DFT results

compound	system	method	remark	log10 of the equilibrium fractional coverage by the intact molecule, ignoring reactions (250 °C)
(0001) surface of β-Si3N4 bearing 6.0 Si-H bonds and 6.0 NH groups per square nanometer	MoCl5 adsorbed, supercell area 1.50 nm², p_gas = 10 Pa	transition-state theory on optB88-vdW//r2SCAN+rVV10	not checked against measurements; includes a rearrangement of the surface; the adsorbed molecule has a nearly broken bond	-10.1